First-principles data

VMoN$_2$ in P$\bar{3}$m1, trigonal by revPBE → DOS within ~0.4 eV of E$_F$ 0.449 states/eV per atom
Cr$_2$AlAs in P2$_1$, monoclinic by DFT (PBEsol) → DOS within ~0.2 eV of E$_F$ 0.918 states/eV per atom, DOS spin polarization near E$_F$ 16.22 %, max. atomic spin moment m$_s$ 1.172 μB